Formula; Case; Theory; Ta-N Wiberg bond order (bond to the leaving group); Intrinsic atomic orbital charge on the central Ta [e]; Intrinsic atomic orbital charge on the leaving N [e]; Ta-O Wiberg bond order (forming bond)
the first transition state in the aqueous cleavage of the Ta-N bond of TaO(OH)2-NHTaO(OH)2 (a cluster model of the oxidised surface of a nitride of Ta) by HO2⁻ (keeping its O-O bond); "3 further explicit waters, etchant at 1 mol/L, a path on which the metal first binds the new group; at this point: Ta-O forms"; ωB97M-V/SMD//B3LYP-D4; 0.51; 1.93; -0.97; 0.03